Simulation summary

[PET-OMat-S (machine-learned potential)] TiPtSiGe in Pmn2₁, uniaxial strain ε = +3% along [100]: energy relative to the unstrained cell = 2.956 meV/atom, uniaxial stress, positive in tension = 2.083 GPa